compound & symmetry & case & method & remark & result \\
\hline
ordered Hf$_{0.625}$Ti$_{0.375}$C & P1 & - & r2SCAN+SOC & - & N(E) within ~0.4 eV of E$_{F}$ 0.136 states/eV per atom \\
Sc3Cu7Zn2 & C2/m & neutral Cu vacancy (7-fold site), 36-atom cell & r²SCAN & - & average outward relaxation of the first-neighbor shell around the defect -0.028 Å; largest displacement magnitude among host-lattice atoms 0.158 Å \\
(010)-oriented Mn$_{2}$Co$_{3}$Si surface & Cmmm & 6.0 Å slab & PBEsol & - & N(E) within ~0.2 eV of E$_{F}$ 0.913 states/eV per atom; spin polarisation in the vicinity of the Fermi level 16.76 %; largest atomic spin magnetic moment 3.378 μ_B \\
(110)-oriented CuIn$_{3}$ surface & P2$_{1}$/m & 7.1 Å slab & LDA & doubtful: it includes the strain energy of another functional's geometry & surface energy per unit area 0.67 J/m² \\
Co$_{13}$Pd & Cm & point defect V$_\text{Co}^{×}$ (site 1 of 13), Pd-rich case, periodic cell with 42 atoms & r²SCAN & - & formation energy 1.82 eV \\
Sc$_{2}$PdGa$_{3}$ & P6$_{3}$/mmc & point defect V$_\text{Sc}^{×}$, pure-element reservoirs, 36-atom supercell & PBEsol & - & formation energy 1.97 eV \\
(100)-oriented CsSbF$_{4}$ surface & C2 & 7.5 Å slab & r²SCAN & - & VBM depth below vacuum 6.98 eV \\
Pt$_{5}$B$_{2}$ & C2/c & - & r²SCAN & - & V/N 13.4 Å3/atom \\
KSr$_{2}$InBr$_{6}$ & R3 & - & HISS & - & calculated largest spacing between adjacent energy levels near the Fermi level 4.531 eV; calculated electronic gap between occupied and empty levels 4.531 eV \\
CaInO$_{2}$Cl & C2/m & point defect V$_\text{In}^{×}$, 30-atom supercell & HSE06 & - & calculated largest spacing between adjacent energy levels near the Fermi level 1.847 eV; calculated electronic gap between occupied and empty levels 1.659 eV; total spin moment per cell 3 μ_B; largest atomic spin magnetic moment 0.730 μ_B \\
Sr$_{2}$AlNbO$_{6}$ & Fm$\bar{3}$m & - & r2SCAN+rVV10 & - & calculated largest spacing between adjacent energy levels near the Fermi level 3.500 eV; calculated electronic gap between occupied and empty levels 3.500 eV \\
TiTaW$_{2}$ & P4mm & point defect W$_\text{Ti}^{×}$, pure-element reservoirs, 32-atom supercell & PBEsol & - & formation energy -0.52 eV \\
(100)-oriented PtTe$_{5}$ surface & P2/m & 15.3 Å slab & HISS & - & work function 5.26 eV \\
Sr$_{2}$Pd$_{3}$ & Cmce & - & OFR2 & - & N(E) within ~0.2 eV of E$_{F}$ 0.264 states/eV per atom \\
WAl5 & P6322 & Ru substituting for Al (site 1 of 3), 1 in 40 & r²SCAN & - & a-axis lattice constant 4.871 Å; length of lattice vector c 8.792 Å; average of the 12 shortest interatomic distances from the doping site 2.759 Å; ΔV$_{atom}$/V$_{atom}$ -0.350 % \\
CaIr2Sn2 & Cmme & Sr substituting for Ca, 1 in 6 & HSE06 & doubtful: it includes the strain energy of another functional's geometry & substitutional energy -0.03 eV \\